DFT results

compound; space group; functional; energy offset between the first and second valence bands [eV]
orthorhombic DyAgZrS4; Imma, #74; r2SCAN; 0.09
monoclinic TlAc(SeO4)2; C2/m, #12; r2SCAN; 0.22
monoclinic C15H18O7; P21, #4; r2SCAN+rVV10; 0.00
rhombohedral La3BiO6; R-3, #148; r2SCAN; 0.28